Computed values

r2SCAN run on CsCl-type RuAl Σ3 (111)[1-10] symmetric tilt boundary with Mn replacing Ru, 1.62 solutes per nm² of boundary finished: shortest Mn-Ru contact = 2.33 Å, shortest Mn-Al contact = 2.54 Å, QTAIM (Bader) atomic charge of the Mn solute = 0.04 e, segregation-induced normal expansion of the grain boundary, relative to the undecorated boundary = -0.01 Å, m_Mn, magnetic moment of the Mn solute = 3.08 μB
r2SCAN run on Mn solute at the (10-11)[1-210] STGB in hcp Ru, substitutional solute on the Ru site, 2.53 atoms nm⁻² finished: shortest Mn-Ru contact = 2.51 Å, QTAIM (Bader) atomic charge of the Mn solute = 0.66 e, segregation-induced normal expansion of the grain boundary, relative to the undecorated boundary = -0.02 Å